DFT results

- a-HfO2 with an OH site density of 6.7 sites/nm², reaction Hf(NMe2)4 → HfC8H24N4(H)* (in which the surface's O-H bond parts, with what it took from the surface in brackets; Hf(NMe2)4 = tetrakis(dimethylamido)hafnium) at a full inhibitor layer of aniline (bound by aniline + OH* → C6H6N* + H2O; 4.2 per nm²), cell footprint 1.19 nm²: rev-vdW-DF2//r2SCAN+rVV10 (remark: not checked against measurements; a product has no bond to the surface, and might desorb; one patch of a glass that a learned potential made) energy of the adsorbed products relative to the separated reactants -0.40 eV
- surface reaction NH(ads) → H(ads) + N(ads) on Ni/Si-terminated NiSi(111): optB88-vdW//rev-vdW-DF2 (remark: not checked against measurements) reaction energy for separately adsorbed reactants and products 0.12 eV
- clean (0001) surface of cobalt, reaction Ru(tmm)(CO)3 → C7H5O3Ru* + H* (by C-H scission; Ru(tmm)(CO)3 = tricarbonyl(trimethylenemethane)ruthenium) at a full inhibitor layer of ethanol (bound by EtOH → C2H5O* + ½ H2; 5.4 per nm²), less one molecule per cell,, cell footprint 1.47 nm²: optB88-vdW//r2SCAN+rVV10 (remark: not checked against measurements; the inhibitors move aside, over an unknown barrier; the reference layer relaxed to a lower form) energy of the adsorbed products relative to the separated reactants 0.09 eV
- Si(100)-(2×1), with one H on each dimer atom, reaction Si-H* + SiHCl3 → Si-SiHCl2* + HCl, 1.18 nm² cell: HSE06-D3(BJ)//r2SCAN+rVV10 (remark: not checked against measurements) energy of the adsorbed products relative to the separated reactants 0.15 eV, net reaction energy with reactants and products at infinite separation 0.33 eV, gaseous product desorption energy 0.18 eV
- reaction Ru(Me-amd)* + H* → Ru* + HMe-amd* on Ru(10-11), HMe-amd: N,N'-dimethylacetamidine, Me-amd: N,N'-dimethylacetamidinate: rev-vdW-DF2 (remark: this method puts whole depositions too far uphill) reaction energy for separately adsorbed reactants and products 0.15 eV
- reaction AlH3I(a) → AlH3(a) + I(a) on Al-terminated γ-TiAl(110): rev-vdW-DF2 (remark: this method puts whole depositions too far uphill; a bond is so stretched that an adsorbate may be little more than its pieces) reaction energy for separately adsorbed reactants and products 0.48 eV
- step TiBr4* + H* → TiBr3* + HBr* on the Si-terminated (111) facet of the C54 phase of TiSi2: r2SCAN+rVV10//rev-vdW-DF2 (remark: this method puts whole depositions too far uphill) reaction energy for separately adsorbed reactants and products 1.09 eV
- the reaction AlHBr2* → AlHBr* + Br* on Mo(110): rev-vdW-DF2 (remark: this method puts whole depositions too far uphill; a bond is so stretched that an adsorbate may be little more than its pieces) reaction energy for separately adsorbed reactants and products -0.65 eV
- TiN (100), bare, reaction toluidine → C7H8N* + H* (by C-H scission, on the surface's metal atoms; toluidine = p-toluidine), cell footprint 1.16 nm²: rev-vdW-DF2//r2SCAN+rVV10 (remark: not checked against measurements) reaction energy from the separated reactants to the adsorbed products, with the surface annealed -0.25 eV
- reaction Ir(acac)* + O* → Ir* + CH3C(O)2CHC(CH3)O* on Ir(211), acac: acetylacetonate: r2SCAN+rVV10//rev-vdW-DF2 (remark: this method puts whole depositions too far uphill) reaction energy for separately adsorbed reactants and products 1.13 eV
- otherwise clean GaAs(110) surface, reaction H* + H* → H2(g) (recombinative desorption) at two bonded surface atoms (Ga-H and As-H), cell cross-section 1.35 nm² parallel to the surface: ωB97M-V//r2SCAN+rVV10 (remark: not checked against measurements) E_rxn to fully separated products 0.23 eV, E_rxn, adsorbed final state, no desorption 0.12 eV, ΔE_des of the gaseous product 0.11 eV
- Cu2O(100) with 5.6 bridging OH per nm² (a model of copper's native oxide), reaction Ru(EtCp)2 → Ru(EtCp)* + EtCp* (Ru(EtCp)2 = bis(ethylcyclopentadienyl)ruthenium), 1.43 nm² cell: rev-vdW-DF2//r2SCAN+rVV10 (remark: not checked against measurements) energy of the adsorbed products relative to the separated reactants 2.00 eV
- amorphous SiBCN with 8% H (modelled as Si28B24N54C8H10), reaction Si-N + HF → Si-F + H-N of one molecule with one Si-N bond, at one 1.86 Å bond picked for a low transition state, with the attacked Si bonded to 3 N and 1 C, and the leaving N to 3 Si at angles of 107° and 119° to the bond: PBE0-D3(BJ) on r2SCAN+rVV10 geometries (remark: the same calculation in r2SCAN+rVV10 missed its lab check on reaction energies; the glass is a bond-switching model; this glass's gap and easiest reactions may be those of defects; the attacked bond doesn't fully break) reaction energy ΔE referenced to the isolated molecule and the bare glass, negative if favorable -2.11 eV
- AlN(10-10), with one NH2 on each top Al and one H on each top N, reaction N-AlMeCl* + H → N-AlCl(CH2)* + H2 (hydrogen abstraction by a radical; following N-H* + AlMe2Cl → N-AlMeCl* + CH4; the grafted Al is bonded to one N and one NH2 of the surface), 0.93 nm² cell: rev-vdW-DF2//r2SCAN+rVV10 (remark: not checked against measurements) reaction energy after byproduct desorption, relative to the separated reactants -0.30 eV, ΔE_rxn from separated reactants to products still adsorbed on the surface -0.35 eV, energy required to desorb the gaseous product 0.05 eV
- SiF3(ads) → SiF2(ads) + F(ads) on the W(110) surface: optB88-vdW//rev-vdW-DF2 (remark: not checked against measurements) reaction energy for separately adsorbed reactants and products 0.31 eV
- surface reaction Al(CH2CHCH2)(CH3)_ads → Al(CH3)_ads + CH2CHCH2_ads at the Al/Rh-terminated (110) surface of RhAl: rev-vdW-DF2 (remark: this method puts whole depositions too far uphill) reaction energy for separately adsorbed reactants and products -0.49 eV
- dissociation of adsorbed SiH2OC(CH3)(CHC(CH3)(O)) into acac* and SiH2* on Rh(211), acac: acetylacetonate: RPBE//rev-vdW-DF2 (remark: not checked against measurements) reaction energy for separately adsorbed reactants and products -0.19 eV
- dried a-SiO2 with strained, exposed Si sites and 1.4 free OH/nm², reaction O-H* + B2H6 → O-B2H5* + H2, cell footprint 1.45 nm²: r2SCAN+rVV10 (remark: not checked against measurements; one patch of a glass that a learned potential made; other bonds change too; the slab has a lower form) net reaction energy with reactants and products at infinite separation -0.53 eV
- reaction Cu(acac)* + O* → Cu* + CH3C(O)2CHC(CH3)O* on Cu(111), acac: acetylacetonate: optB88-vdW//rev-vdW-DF2 (remark: this method puts whole depositions too far uphill) reaction energy for separately adsorbed reactants and products 0.87 eV
- amorphous Al2O3 with 7.2 OH per nm², reaction [C6H6N]* + Mo(PhEt)2 → [C6H6N]Mo(PhEt)* + PhEt (Mo(PhEt)2 = bis(ethylbenzene)molybdenum) at a full inhibitor layer of aniline (bound by aniline + OH* → C6H6N* + H2O; 4.5 per nm²), less one molecule per cell,, 1.11 nm² cell: optB88-vdW//r2SCAN+rVV10 (remark: not checked against measurements; one patch of a glass that a learned potential made; the slab has a lower form) net reaction energy with reactants and products at infinite separation 1.05 eV
- amorphous Si3N4 with surface densities of 4.3 NH2 and 4.3 NH per nm², reaction N-H* + Ru(EtCp)2 → N-Ru(EtCp)* + EtCpH (Ru(EtCp)2 = bis(ethylcyclopentadienyl)ruthenium), cell footprint 1.16 nm²: rev-vdW-DF2//r2SCAN+rVV10 (remark: not checked against measurements; its edge-sharing tetrahedra may be unusually reactive; one patch of a glass that a learned potential made; the slab has a lower form) energy of the adsorbed products relative to the separated reactants 1.11 eV, net reaction energy with reactants and products at infinite separation 1.67 eV, gaseous product desorption energy 0.56 eV
- dissociation of adsorbed SiH2Cl2 into adsorbed SiHCl2 and H on the Co/Si-terminated CoSi(100) surface: r2SCAN+rVV10//rev-vdW-DF2 (remark: not checked against measurements; the slab's lower magnetic state isn't used) reaction energy for separately adsorbed reactants and products -0.15 eV
- non-crystalline HfAl2O5, reaction Al-O + NH3 → Al-NH2 + H-O of one molecule with one Al-O bond, for one representative 1.82 Å Al–O bond, attacked Al coordinated by 5 O, leaving O by 3 Al, at 98° and 132° to the breaking bond: r2SCAN on r2SCAN+rVV10 geometries (remark: the same calculation in r2SCAN+rVV10 missed its lab check on reaction energies; a learned potential made the glass; other bonds change too; the search is unsure in glasses with a metal; the attacked bond doesn't fully break) reaction energy ΔE referenced to the isolated molecule and the bare glass, negative if favorable 1.84 eV
- reaction HCl* + O* → OH* + Cl* on Mo/N-terminated β-Mo2N(001): optB88-vdW//rev-vdW-DF2 (remark: not checked against measurements) reaction energy for separately adsorbed reactants and products -1.63 eV